We ran r2SCAN on a defect pair of oxygen-site nitrogen and oxygen-site nitrogen in m-HfO$_2$ (charge +1, at a 3-fold site of O, C1 symmetry, atom: one of the defect's two N, with 1 N, 3 Hf and 3 O as neighbours) and found that its on-site force constant (stiffest axis, with all other atoms held) is 34.6 eV/Å², its on-site force constant (middle axis, with all other atoms held) is 17.4 eV/Å² and its on-site force constant (softest axis, with all other atoms held) is 11.0 eV/Å².
We ran r2SCAN on a defect pair of oxygen-site sulfur and oxygen-site carbon in low quartz (SiO$_2$) (charge 0, C1 symmetry, atom: the defect's C, with 1 S and 2 Si as neighbours) and found that its on-site force constant (stiffest axis, with all other atoms held) is 44.4 eV/Å², its on-site force constant (middle axis, with all other atoms held) is 25.1 eV/Å² and its on-site force constant (softest axis, with all other atoms held) is 5.64 eV/Å².
We ran r2SCAN on Al on Si's site next to interstitial C in 4H-SiC [P63mc] (4H polytype, charge 0, Cs symmetry, atom: the defect's C, with 1 C, 2 Si and 1 Al as neighbours) and found that its on-site force constant (stiffest axis, with all other atoms held) is 80.0 eV/Å², its on-site force constant (middle axis, with all other atoms held) is 12.5 eV/Å² and its on-site force constant (softest axis, with all other atoms held) is 8.47 eV/Å².
When Pt on Si's site next to interstitial F in diamond cubic Si [Fd-3m] (charge 0, C1 but nearly Cs symmetry, atom: the defect's F, with 2 Si as neighbours) is calculated with r2SCAN, the on-site force constant (stiffest axis, with all other atoms held) is 17.1 eV/Å², the on-site force constant (middle axis, with all other atoms held) is 1.36 eV/Å² and the on-site force constant (softest axis, with all other atoms held) is 1.07 eV/Å².